rev-vdW-DF2 predicts that W substituting for one Ta atom in the first layer of the Ta(110) surface (remark: this method missed its lab check on pure metals) has a reaction energy ΔE for host + W(s) → W-substituted host + Ta(s) of 0.18 eV and a seg. energy (ref. like site at depth 4.6 Å, negative favors this site) of 0.40 eV.